First-principles data

HSE predicts that a P_Ge-Si_Ge pair in Ge (at the measured lattice, charge +1, C3v symmetry) has a bond length Si-P (at the defect, 64-site cell, one k-point) of 2.349 Å.